Ru(0001)-p(2×2)-O (θ = 1/4, hcp sites), surface Ru atom (bonded to 9 Ru, and to C of the adsorbate; 1.1 Å below the adsorbate-free surface's top heavy atom) beside the adsorbed product of the step Ru(dmbd)(CO)3 → Ru(dmbd)(CO)2* + CO* (dmbd = 2,3-dimethylbutadiene), coverage 0.99 per nm²
functional: PBEsol ΔSCF on r2SCAN+rVV10 geometries
remark: its lab check passed, but had no case like this; the product may have lower forms
BE(Ru 3d5/2) relative to the Fermi edge with single-line experimental calibration: 279.80 eV
ΔBE(Ru 3d5/2) vs. the substrate peak: -0.19 eV